First-principles data

compound; case; theory; remark; result
a-SiCN:H with 39 at.% H (modeled as Si36N22C28H54); reaction Si-C + H2 → Si-H + H-C of one molecule with one Si-C bond, at one 1.89 Å bond picked as typical, with the attacked Si bonded to 1 N and 3 C, and the leaving C to 4 Si at angles of 89°, 104° and 132° to the bond, at the transition state; r2SCAN+rVV10; the glass is a bond-switching model; "Bader charge on Si at the site of attack 2.70 e; net atomic charge of the leaving C from Bader analysis -2.48 e; Bader charge q of the attacking H from the incoming molecule -0.42 e; transferred-H Bader charge 0.11 e"
amorphous organosilicate dielectric (SiCOH) averaging 0.67 methyl groups per silicon atom (simulated as Si27C18O45H54); reaction Si-CH3 + HF → Si-F + CH4 of one molecule with one Si-CH3 bond, at one 1.84 Å bond picked for a low product, with the attacked Si bonded to 3 O and 1 C, and the leaving C to 3 H and 1 Si at angles of 107°, 112° and 113° to the bond, in the product; r2SCAN+rVV10; the glass is a bond-switching model; "Bader charge on Si at the site of attack 3.27 e; net atomic charge of the molecule's F from Bader analysis -0.86 e"